At the r²SCAN+rVV10, from the optical spectrum level, Sc3Sb2 (space group P4/nmm) (wavelength: 633, thickness: 10) shows a free-carrier plasma energy of 2.63 eV.